Computed values

At the RPBE ΔSCF on r2SCAN+rVV10 geometries level, a C atom (in C4H12NSi; bonded to 2 H, N and C; one of 2 alike) of reacted SiH3(NEt2) (split into C4H12NSi (on Co and Si) and H (on Co and Si)) on adsorbate-free (111) surface of CoSi2 with Si/Co/Si as its top three atomic layers (surface coverage 0.91 nm⁻²) (remark: its lab check passed, but had no case like this; other products may be lower) shows a C 1s core-level binding energy (CLBE, Fermi-level reference, aligned to one measured peak) of 285.62 eV.
At the HSE06 ΔSCF on r2SCAN+rVV10 geometries level, a C atom (in C5H7O2; bonded to 3 H and C; one of 2 alike) of reacted acetylacetone (enol) (split into C5H7O2 (on Mg) and H (on O)) on bare MgO(100) (coverage 0.71 per nm²) (remark: other products may be lower) shows a C 1s core ionization energy (relative to the vacuum level of the surface with no adsorbate, calibrated using one experimental peak) of 289.56 eV.
At the HSE06 ΔSCF on r2SCAN+rVV10 geometries level, a C atom (in a molecule with no bond to the surface; bonded to 2 H, C and S) of intact adsorbed HexSH on hydroxylated α-cristobalite SiO2(101) (single silanols, 4.9 OH/nm²) (surface coverage 0.61 nm⁻²) (remark: its lab check passed, but had no case like this) shows a C 1s core ionization energy (relative to the vacuum level of the surface with no adsorbate, calibrated using one experimental peak) of 290.84 eV.
At the r2SCAN ΔSCF on r2SCAN+rVV10 geometries level, a C atom (in CH3; bonded to 3 H, and to Al of the surface) of reacted SiMe3F (split into C2H6FSi (on Al and O) and CH3 (on Al)) on bare, unpassivated (0001) surface of the α polymorph of Al2O3 (surface coverage 0.73 nm⁻²) (remark: its lab check passed, but had no case like this; other products may be lower) shows a C 1s core ionization energy (relative to the vacuum level of the surface with no adsorbate, calibrated using one experimental peak) of 288.21 eV.